1. Ba2Bi2O5 (P2_1/c): r2SCAN formation energy per atom -2.1 eV per atom
2. LaTiTaO6 (P-31c): r2SCAN formation energy per atom -3.5 eV per atom
3. CaHg2Tl (Fm-3m): r2SCAN formation energy per atom -0.4 eV per atom
4. B2 NiBe: PBE formation energy per atom -0.5 eV per atom
5. WMoO5Cl2 (P-1): r²SCAN+rVV10 formation energy per atom -1.9 eV per atom
6. Li5Co3H12 (Im-3m): PBE formation energy per atom -0.2 eV per atom
7. K4NiPd3F12 (Im-3m): r²SCAN+U formation energy per atom -2.3 eV per atom
8. CsRb2(BF4)F2 (P-4m2): r2SCAN formation energy per atom -3.0 eV per atom
9. Pd2Sb (Pnma): r2SCAN formation energy per atom -0.4 eV per atom
10. Cs3K3As2 (P3m1): PBE formation energy per atom -0.3 eV per atom
11. Fe(OH)2 (P-3m1): r²SCAN+rVV10 formation energy per atom -1.1 eV per atom; vs measured: formation enthalpy = -136 kcal/mol (amakinite)
12. Y3InC (Pm-3m): r2SCAN formation energy per atom -0.7 eV per atom
13. LiMnI3 (P6_322): r²SCAN+U+rVV10 formation energy per atom -1.0 eV per atom
14. CaHf3Se6Cl2 (R-3m): r²SCAN+rVV10 formation energy per atom -1.8 eV per atom
15. O1-LiTiS2: HSE06 formation energy per atom -1.6 eV per atom
16. K2Hg2NiSe4 (C2/m): r²SCAN+rVV10 formation energy per atom -0.6 eV per atom
17. L12 LuPd3: r2SCAN formation energy per atom -0.9 eV per atom
18. CeCu2Al7 (Cmmm): PBE formation energy per atom -0.2 eV per atom
19. CaFeN2 (I-42d): r2SCAN formation energy per atom -0.6 eV per atom
20. AgAsS2 (P2_1): PBE formation energy per atom -0.1 eV per atom
21. Sr2GeS4 (P2_1): PBE formation energy per atom -1.4 eV per atom
22. half-Heusler TiCoAs (F-43m): r2SCAN formation energy per atom -0.9 eV per atom
23. CaFe4Au3O12 (Im-3): r²SCAN+U formation energy per atom -1.3 eV per atom
24. LaNiAl2 (Cmmm): r2SCAN formation energy per atom -0.5 eV per atom